Simulation summary

r²SCAN gives Y7ScSi8 (C2/m) (far pair) a shortest Sc–Sc distance of 5.466 Å. r²SCAN predicts that Co$_{8}$ScMo$_{3}$ (P$\bar{1}$) (middle dopant–dopant configuration) has a shortest Sc–Sc distance of 3.312 Å.